MnSnN<sub>2</sub> [Pna2<sub>1</sub>, orthorhombic] | r²SCAN+rVV10 | magnetic moment per atom: 0.00 μ_B/atom
Na2NiOsO6 [P21/c] | PBE+U | magnetic moment per atom: 0.00 μ_B/atom
K3PtAuC4 [P63mc] | r2SCAN meta-GGA | magnetic moment per atom: 0.00 μ_B/atom
Na<sub>3</sub>LiGe<sub>2</sub>O<sub>6</sub> [P1, triclinic] | r2SCAN meta-GGA | magnetic moment per atom: 0.00 μ_B/atom
CsRaLuCl<sub>6</sub> [Pc, monoclinic] | DFT (PBE) | magnetic moment per atom: 0.00 μ_B/atom
PbNi<sub>3</sub>O<sub>6</sub> [P-31m, trigonal] | r²SCAN+U | magnetic moment per atom: 0.00 μ_B/atom
BaI<sub>2</sub> [I4<sub>1</sub>/amd, tetragonal] | DFT (PBE) | magnetic moment per atom: 0.00 μ_B/atom
BaRh<sub>2</sub>As<sub>2</sub> [P3<sub>2</sub>21, trigonal] | r2SCAN meta-GGA | magnetic moment per atom: 0.00 μ_B/atom
Li<sub>5</sub>AgS<sub>3</sub> [Imm2, orthorhombic] | r²SCANh | magnetic moment per atom: 0.00 μ_B/atom
Nb9Cu [R-3m] | DFT (PBEsol) | magnetic moment per atom: 0.00 μ_B/atom
Ba<sub>2</sub>CoTcO<sub>6</sub> [Fm-3m, cubic] | r²SCAN+U | magnetic moment per atom: 0.20 μ_B/atom
ThTaO4Cl [P-1] | r2SCAN meta-GGA | magnetic moment per atom: 0.00 μ_B/atom
spinel Hf<sub>3</sub>N<sub>4</sub> | r2SCAN meta-GGA | magnetic moment per atom: 0.00 μ_B/atom
Na<sub>4</sub>Ti<sub>5</sub>O<sub>12</sub> [P-3, trigonal] | r2SCAN meta-GGA | magnetic moment per atom: 0.00 μ_B/atom
CoOF [P2<sub>1</sub>2<sub>1</sub>2<sub>1</sub>, orthorhombic] | r²SCAN+U | magnetic moment per atom: 0.00 μ_B/atom
Rb<sub>2</sub>Ca<sub>2</sub>O<sub>3</sub>(O<sub>2</sub>)<sub>5</sub> [Pm, monoclinic] | DFT (PBE) | magnetic moment per atom: 0.00 μ_B/atom
CoNiBe<sub>6</sub> [P4/mmm, tetragonal] | r2SCAN meta-GGA (remark: the magnetic order is undecided) | magnetic moment per atom: 0.13 μ_B/atom
ZnBe<sub>4</sub>S<sub>5</sub> [P3m1, trigonal] | HSE06 hybrid DFT | magnetic moment per atom: 0.00 μ_B/atom
NaLiCoF4 [Cmcm] | DFT (PBE) | magnetic moment per atom: 0.00 μ_B/atom
V<sub>3</sub>Tc<sub>2</sub>F<sub>15</sub> [Cc, monoclinic] | r²SCAN+U | magnetic moment per atom: 0.10 μ_B/atom
MnFeAlB<sub>2</sub> [Amm2, orthorhombic] | DFT (PBE) | magnetic moment per atom: 0.00 μ_B/atom
LiHf<sub>2</sub>AsS<sub>3</sub> [P-1, triclinic] | r2SCAN meta-GGA | magnetic moment per atom: 0.00 μ_B/atom
NiScTaO<sub>5</sub> [Cmc2<sub>1</sub>, orthorhombic] | DFT (PBE) | magnetic moment per atom: 0.00 μ_B/atom
RuOF<sub>2</sub> [C2/c, monoclinic] | r2SCAN meta-GGA | magnetic moment per atom: 0.00 μ_B/atom